## pretulite (scandium orthophosphate)
DFT-r2SCAN results
crystallographic density D_x: 3.69 g cm⁻³
formation energy ΔE_cp relative to the most competing phases: -151 meV atom⁻¹
atomization energy per atom: 6.29 eV/atom
measured: density 3.71 g/cm³ (pretulite, calculated from X-ray cell)